Computed values

When a normal Si–Si bond plus 2 extra Cl atoms near the interface of SiO2 with Si(001) (model 2) (1.9 Å on the silicon side of interface no. 1) is calculated with HSE06 hybrid DFT (remark: one site in one model; the defect moves or rebonds away from this site; its rebonding leaves an atom further out short of a bond; not checked against measurements), the E_b relative to 2 free Cl atoms (positive if bound), at fixed charge q = +2 is 4.62 eV and the E_b relative to 2 free Cl atoms (positive if bound), at fixed charge q = +1 is 4.76 eV.